Computed values

formula, space group, system, functional, result
HfZrN2, Pmmn, +2% (001) biaxial strain, GGA-PBE, strain-induced change in total energy 15.33 meV/atom; mean biaxial stress (tension positive) 10.18 GPa
TiCrN2, P2/m, -, GGA-PBEsol, N(E) within ~0.4 eV of E_F 0.426 states/eV per atom; near-E_F spin polarization 0.30 %; maximum atom-resolved spin moment 2.210 μ_B
MgAl2HfO6, Pmma, Pmma order with 33% unlike pairs, PBE0@PBE, calculated energy band gap 5.50 eV
antiperovskite La3InN, Pm-3m, -, PET-OMat-S (machine-learned potential), compression modulus 64 GPa